First-principles data

With r²SCAN+D4, we obtain for monoclinic BaHBrCl (Pm) (+1% biaxial strain in the (001) plane, other dimensions held) a strain energy of 1.140 meV atom⁻¹ and a mean in-plane stress (negative in compression) of 0.671 GPa.